DFT (r2SCAN) predicts that Zr3CN2 in No. 71 has an interband ε2 (3 eV) of 2.5 and an interband ε2 (5 eV) of 8.9. DFT (r2SCAN) gives CuRu2Zr3 in No. 123 an interband ε2 (0.5 eV) of 48, an interband ε2 (0.75 eV) of 36, an interband ε2 (1 eV) of 33, an interband ε2 (1.25 eV) of 33, an interband ε2 (1.5 eV) of 34 and an interband ε2 (2 eV) of 21. DFT (r2SCAN) gives Ga5Rh2Sc5 in No. 71 an interband ε2 (0.5 eV) of 37, an interband ε2 (0.75 eV) of 33, an interband ε2 (1 eV) of 33, an interband ε2 (1.25 eV) of 26, an interband ε2 (1.5 eV) of 25 and an interband ε2 (2 eV) of 19. DFT (r2SCAN) predicts that Hf2SeS2 in No. 71 has an interband ε2 (0.5 eV) of 21, an interband ε2 (0.75 eV) of 8.6, an interband ε2 (1 eV) of 6.9, an interband ε2 (1.25 eV) of 3.8, an interband ε2 (1.5 eV) of 1.8 and an interband ε2 (2 eV) of 4.5. DFT (r2SCAN) predicts that Mg2Ga3Al3 in Pmmm has an interband ε2 (0.5 eV) of 103, an interband ε2 (0.75 eV) of 58, an interband ε2 (1 eV) of 47, an interband ε2 (1.25 eV) of 53, an interband ε2 (1.5 eV) of 46 and an interband ε2 (2 eV) of 30. r2SCAN+rVV10 predicts that TlRb2Sb2 in No. 12 has an interband ε2 (0.5 eV) of 8.4, an interband ε2 (0.75 eV) of 6.7, an interband ε2 (1 eV) of 6.2, an interband ε2 (1.25 eV) of 8.6, an interband ε2 (1.5 eV) of 7.4 and an interband ε2 (2 eV) of 5.8. DFT (r2SCAN) gives Mg23Ce6Sb in No. 225 an interband ε2 (0.5 eV) of 93, an interband ε2 (0.75 eV) of 73, an interband ε2 (1 eV) of 47, an interband ε2 (1.25 eV) of 35, an interband ε2 (1.5 eV) of 24 and an interband ε2 (2 eV) of 18. DFT (r2SCAN) gives Pt2Pd2Rh in No. 166 an interband ε2 (3 eV) of 12 and an interband ε2 (5 eV) of 4.8. DFT (r2SCAN) predicts that Sn2Pd8S in No. 71 has an interband ε2 (3 eV) of 9.1 and an interband ε2 (5 eV) of 6.0. DFT (r2SCAN) predicts that Al3CuPd2Sc3 in No. 189 has an interband ε2 (0.5 eV) of 25, an interband ε2 (0.75 eV) of 24, an interband ε2 (1 eV) of 36, an interband ε2 (1.25 eV) of 34, an interband ε2 (1.5 eV) of 30 and an interband ε2 (2 eV) of 25. DFT (r2SCAN) gives TiZrAsP in No. 187 an interband ε2 (3 eV) of 14 and an interband ε2 (5 eV) of 8.0. DFT (r2SCAN) predicts that CuAuZn in I4mm has an interband ε2 (3 eV) of 6.2 and an interband ε2 (5 eV) of 5.0. DFT (r2SCAN) gives Ca2Rh4GaSn3 in P-4m2 an interband ε2 (0.5 eV) of 90, an interband ε2 (0.75 eV) of 52, an interband ε2 (1 eV) of 34, an interband ε2 (1.25 eV) of 26, an interband ε2 (1.5 eV) of 21 and an interband ε2 (2 eV) of 13. DFT (r2SCAN) gives Al5CuRh6 in No. 65 an interband ε2 (0.5 eV) of 39, an interband ε2 (0.75 eV) of 25, an interband ε2 (1 eV) of 22, an interband ε2 (1.25 eV) of 21, an interband ε2 (1.5 eV) of 22 and an interband ε2 (2 eV) of 19. DFT (r2SCAN) gives Pt2Pd3Sr in No. 191 an interband ε2 (3 eV) of 9.5 and an interband ε2 (5 eV) of 4.9. DFT (r2SCAN) predicts that In2Mg3Sc3 in No. 6 has an interband ε2 (3 eV) of 11 and an interband ε2 (5 eV) of 9.8. DFT (r2SCAN) gives La8CuGa2 in C2/m an interband ε2 (0.5 eV) of 99, an interband ε2 (0.75 eV) of 65, an interband ε2 (1 eV) of 47, an interband ε2 (1.25 eV) of 41, an interband ε2 (1.5 eV) of 35 and an interband ε2 (2 eV) of 25. DFT (r2SCAN) gives Mo7Ti in No. 166 an interband ε2 (0.5 eV) of 88, an interband ε2 (0.75 eV) of 44, an interband ε2 (1 eV) of 35, an interband ε2 (1.25 eV) of 38, an interband ε2 (1.5 eV) of 37 and an interband ε2 (2 eV) of 30. DFT (r2SCAN) predicts that Y4Ni4Ga in C2/m has an interband ε2 (3 eV) of 11 and an interband ε2 (5 eV) of 5.5. DFT (r2SCAN) gives HfCu2Zn in P63/mmc an interband ε2 (0.5 eV) of 50, an interband ε2 (0.75 eV) of 32, an interband ε2 (1 eV) of 24, an interband ε2 (1.25 eV) of 18, an interband ε2 (1.5 eV) of 16 and an interband ε2 (2 eV) of 13. DFT (r2SCAN) gives InRh4Mg5 in No. 123 an interband ε2 (3 eV) of 8.9 and an interband ε2 (5 eV) of 5.4. DFT (r2SCAN) predicts that Ni2Zr3Si3 in No. 63 has an interband ε2 (0.5 eV) of 32, an interband ε2 (0.75 eV) of 32, an interband ε2 (1 eV) of 28, an interband ε2 (1.25 eV) of 26, an interband ε2 (1.5 eV) of 23 and an interband ε2 (2 eV) of 19. DFT (r2SCAN) predicts that Y2Pd6B in R-3m has an interband ε2 (0.5 eV) of 41, an interband ε2 (0.75 eV) of 57, an interband ε2 (1 eV) of 26, an interband ε2 (1.25 eV) of 18, an interband ε2 (1.5 eV) of 17 and an interband ε2 (2 eV) of 22. DFT (r2SCAN) gives Au3Lu in No. 59 an interband ε2 (3 eV) of 7.4 and an interband ε2 (5 eV) of 6.9. DFT (r2SCAN) predicts that Hf4GaC3 in P63/mmc has an interband ε2 (3 eV) of 11 and an interband ε2 (5 eV) of 8.3. DFT (r2SCAN) gives Zn6Mg22Sr in No. 225 an interband ε2 (0.5 eV) of 120, an interband ε2 (0.75 eV) of 71, an interband ε2 (1 eV) of 58, an interband ε2 (1.25 eV) of 33, an interband ε2 (1.5 eV) of 26 and an interband ε2 (2 eV) of 16. DFT (r2SCAN) predicts that Ag5Mg4La in No. 123 has an interband ε2 (0.5 eV) of 103, an interband ε2 (0.75 eV) of 50, an interband ε2 (1 eV) of 28, an interband ε2 (1.25 eV) of 19, an interband ε2 (1.5 eV) of 16 and an interband ε2 (2 eV) of 16. DFT (r2SCAN) predicts that Ga3PdMg3Si2 in No. 189 has an interband ε2 (0.5 eV) of 5.4, an interband ε2 (0.75 eV) of 21, an interband ε2 (1 eV) of 40, an interband ε2 (1.25 eV) of 31, an interband ε2 (1.5 eV) of 34 and an interband ε2 (2 eV) of 34. DFT (r2SCAN) gives Sc5InGa4 in P4/mmm an interband ε2 (0.5 eV) of 42, an interband ε2 (0.75 eV) of 30, an interband ε2 (1 eV) of 33, an interband ε2 (1.25 eV) of 36, an interband ε2 (1.5 eV) of 34 and an interband ε2 (2 eV) of 24. DFT (r2SCAN) predicts that Al2ZrSi in No. 63 has an interband ε2 (3 eV) of 22 and an interband ε2 (5 eV) of 12. DFT (r2SCAN) predicts that Sc8C3OS4 in No. 166 has an interband ε2 (0.5 eV) of 5.2, an interband ε2 (0.75 eV) of 1.4, an interband ε2 (1 eV) of 0.94, an interband ε2 (1.25 eV) of 0.64, an interband ε2 (1.5 eV) of 0.87 and an interband ε2 (2 eV) of 3.9. r2SCAN+rVV10 predicts that Bi in No. 139 has an interband ε2 (0.5 eV) of 59, an interband ε2 (0.75 eV) of 25, an interband ε2 (1 eV) of 22, an interband ε2 (1.25 eV) of 12, an interband ε2 (1.5 eV) of 7.7 and an interband ε2 (2 eV) of 8.5.